SrFI on ZrSe3 | r2SCAN+rVV10 with HSE06 band edges | band offset CBM(SrFI) − CBM(ZrSe₃): 2.78 eV
P63/mmc Li3P(0001) on F-43m InP(111)B | r2SCAN+rVV10 with HSE06 band edges | band offset VBM(Li₃P) − VBM(InP): 0.0499 eV | band offset CBM(Li₃P) − CBM(InP): -0.0470 eV
film of La₂O₂Te(101) [I4/mmm] on Ba₃As₁₄(010) [P2₁/c] | r2SCAN+rVV10 with HSE06 band edges | band offset VBM(La₂O₂Te) − VBM(Ba₃As₁₄): 0.762 eV | band offset CBM(La₂O₂Te) − CBM(Ba₃As₁₄): 1.62 eV
Fm-3m Ag(110) on I23 Bi12SiO20(110) | r2SCAN+rVV10 (remark: this method failed a lab check: work of separation) | work per unit area to separate the interface into two free surfaces: 0.702 J/m2
AlInN₂(110) [Pmc2₁] [wurtzite (10-10)] covered by GeO₂(101) [P4₂/mnm], lattice match 2 | r2SCAN+rVV10 | work per unit area to separate the interface into two free surfaces: 1.31 J/m2 | smallest cross-interface atomic separation: 1.78 Å | interface dipole Δ: 0.427 eV
SnO₂(110) [P4₂/mnm] covered by W(110) [Im-3m] | r2SCAN+rVV10 (remark: this method failed a lab check: work of separation) | work per unit area to separate the interface into two free surfaces: 2.43 J/m2
film of MoO₃(100) [Pnma] on RbSmS₂(11-20) [R-3m] | r2SCAN+rVV10 with HSE06 band edges (remark: 4f levels left out) | band offset VBM(MoO₃) − VBM(RbSmS₂): -2.80 eV | band offset CBM(MoO₃) − CBM(RbSmS₂): -2.69 eV
Cr₂AlC(0001) [P6₃/mmc] covered by TaSe₃(001) [P2₁/m] | r2SCAN+rVV10 | work per unit area to separate the interface into two free surfaces: 2.62 J/m2 | smallest cross-interface atomic separation: 2.37 Å | Φ(TaSe₃) − Φ(Cr₂AlC): 0.865 eV
TiIr₃(110) [Pm-3m]/ZrSe₃(001) [P2₁/m] Schottky contact | r2SCAN+rVV10 with HSE06 band edges (remark: this method failed a lab check: a barrier's change between two metals on one substrate) | Schottky barrier height for electrons: -0.00763 eV | Schottky barrier height for holes: 0.954 eV
vertical Ca(OH)₂/GeSe heterostructure of monolayers | r2SCAN+rVV10 with HSE06 band edges | band offset CBM(Ca(OH)₂) − CBM(GeSe): 2.06 eV
V₃Ge(100) [Pm-3n]/BaZrN₂(001) [P4/nmm] Schottky contact | r2SCAN+rVV10 with HSE06 band edges (remark: this method failed a lab check: a barrier's change between two metals on one substrate) | Schottky barrier height for electrons: 0.0702 eV | Schottky barrier height for holes: 1.91 eV
Bi(0001)–Sc₂Si₂O₇(111) interface | r2SCAN+rVV10 (remark: this method failed a lab check: a work of adhesion's change between two substrates) | reversible work per unit area to separate the interface into two free surfaces: 0.310 J/m2 | work of adhesion (lesser of the work of separation and twice the metal surface energy): 0.310 J/m2 | Young–Dupré contact angle: 90.3 degrees
YAlTe3 [Ama2] | r²SCAN | net magnetization: 0.00 μB per atom
Ta(111) [Im-3m]/In₄Sn₃O₁₂(001) [P-1] Schottky contact | r2SCAN+rVV10 with HSE06 band edges (remark: this method failed a lab check: a barrier's change between two metals on one substrate) | Schottky barrier height for electrons: -0.387 eV | Schottky barrier height for holes: 3.17 eV
CuZn(110)–HfN(110) interface | r2SCAN+rVV10 | reversible work per unit area to separate the interface into two free surfaces: 2.92 J/m2 | work of adhesion (lesser of the work of separation and twice the metal surface energy): 2.92 J/m2 | Young–Dupré contact angle: 35.9 degrees | interfacial distance: 2.28 Å
NaInSe₂(10-14) [R-3m] covered by WN(10-10) [P-6m2] | r2SCAN+rVV10 | smallest cross-interface atomic separation: 3.30 Å | interface dipole Δ: 0.503 eV